{"compound": "zinc blende BP", "space_group": "F4̄3m", "system": "Re substitutional on B", "method": "r²SCAN", "Q_Bader(Re), q = +1 [e]": 0.40, "Q_Bader(Re), q = 0 [e]": 0.26}